First-principles data

Compound & Symmetry & Theory & Result \\
\hline
Hf2ZrTe5Se & Cm & DFT (LDA) & electronic DOS in a window of about ±0.4 eV centered on the Fermi energy 0.285 states/eV per atom \\
Sc3 Y1 Zn4 & No. 123 & DFT (PBEsol) & resistivity ρ at 300 K 46.6 μΩ cm \\